## Cu1 In1 O8 W2 in P2, uniaxial strain ∥ [001]: -1%
PBEsol results
remark: doubtful
electron effective mass: 1.93 m₀

## S4 Se1 Te1 Zn6 in R3
PBE+D3 results
electron effective mass: 0.16 m₀

## hexagonal diamond Si, (0001) biaxial strain, ε_∥ = +4.5%, ε_⊥ = 0
PBEsol results
remark: doubtful
electron effective mass: 0.14 m₀
expt.: unstrained Si (phase not stated): electron mass = 0.19 m_e (light electrons (smaller of two masses))

## Co1 Si1 V1 in F-43m
vdW-DF2 results
electron effective mass: 0.34 m₀

## Mg1 O7 Zn6 in R3m, (0001) biaxial strain, ε_∥ = +3%, ε_⊥ = 0
PBEsol+D3(BJ) results
electron effective mass: 0.16 m₀

## Ag3 Br1 S1 in R3, at the lattice parameters of Ag3SI
vdW-DF-cx results
electron effective mass: 0.19 m₀

## Lu1 Nb1 O4 in P21
PBE results
electron effective mass: 2.23 m₀

## ordered Sn0.25Si0.75S2 in C2, under +5.4% shear between [010] and [001]
PBE results
electron effective mass: 0.62 m₀

## Se1 Te1 V1, 2D sheet, +3% uniaxial strain along the shortest lattice vector, other dimensions fixed
PBEsol results
remark: doubtful: the gap is so narrow that the bands may be inverted
electron effective mass: 0.47 m₀

## ordered SrHf0.5Ti0.5O3 in I4/m
PBE results
remark: doubtful
electron effective mass: 0.81 m₀

## SnBr4 in P21/c, at 2 GPa
LDA results
electron effective mass: 0.40 m₀

## ordered Sc0.5In0.5N in C2/m
PBEsol results
remark: doubtful
electron effective mass: 0.41 m₀

## Ge5Si11 in Pm
PBE results
remark: doubtful: the gap is so narrow that the bands may be inverted
electron effective mass: 0.29 m₀

## ZrSiC2 in P3m1, +1.6% biaxial strain in the (0001) plane, other dimensions held
r2SCAN results
electron effective mass: 0.78 m₀

## Al2 Hf1 O6 Sr1 in P4/mmm, at p = 1.5 GPa
r2SCAN results
electron effective mass: 0.61 m₀

## Al1 B1 N2 in P-6m2, at p = 6 GPa
LDA results
electron effective mass: 0.45 m₀